Calculated properties

crystal & theory & energy at the lower step edge relative to the terrace [eV] \\
\hline
single Al adatom at a close-packed step on vicinal V(110) & RPBE & -0.784 \\
single In adatom at a close-packed step of fcc Co(100) & RPBE & -0.338 \\